Calculated properties

r2SCAN+D3(BJ) gives a two-dimensional crystal of Zr3TaSe8 [C2/m, no. 12] (1-layer slab) a work function φ of 5.13 eV.
HSEsol gives a slab model of the (001) surface of Au2Ag8Zn (~12 Å thick, indexed on the ordered crystal's axes, outermost Ag replaced by Cd) a work function φ of 4.08 eV.
optB88-vdW gives a two-dimensional crystal of Hf2TiSe4Te2 [Cm, no. 8] (1-layer slab) (remark: doubtful) a work function φ of 5.15 eV.
SCAN+rVV10 gives the (100) surface of LaAuGaAl2 [Imm2] (6.5 Å film) a work function φ of 3.97 eV.
HSE06 predicts that the (110) surface of TaMnCo2 [Fm-3m] (6.2 Å film) (remark: doubtful: the result may owe much to the strain of another method's geometry) has a work function φ of 4.68 eV.
LDA predicts that the (101) face of Mg4Pd5Bi [P4/mmm, no. 123] (9.5 Å thick) has a work function φ of 3.71 eV.
PBEsol gives the (11-20) surface of CaMgAu4In2 [R-3m] (4.8 Å film) a work function φ of 3.79 eV.
PBEsol predicts that the (110) face of Mg5HfAg4 [P4/mmm, no. 123] (6.7 Å thick) has a work function φ of 3.87 eV.
HSE03 gives the (110) face of IrGe [Pnma, no. 62] (4.5 Å thick) a work function φ of 4.84 eV.
Measurements on Ga (Cmce) find a work function of 4.32 eV (polycrystal, photoelectric effect). HSE06 predicts that the (100) face of body-centered tetragonal Ga (11.2 Å thick) has a work function φ of 4.12 eV.
HISS gives the (100) face of Mg2Ag2In [P4/mbm, no. 127] (3.8 Å thick) (remark: doubtful) a work function φ of 3.88 eV.
HSE06 gives the (11-20) surface of V2CS [R-3m] (4.6 Å film) a work function φ of 4.19 eV.
HSE06 gives a (001) film of La3Ni3Ge2 (about 8 Å thick (on the ordered crystal's own axes)) a work function φ of 3.41 eV.
TM predicts that a (001) film of MgZrSn (about 8 Å thick (on the ordered crystal's own axes)) has a work function φ of 4.23 eV.
LDA gives the (100) face of Ca4Sb2N [I4/mmm, no. 139] (11.8 Å thick) a work function φ of 3.90 eV.
PBEsol gives the (110) face of MgNi2Ga [P4/mmm, no. 123] (8.3 Å thick) a work function φ of 4.28 eV.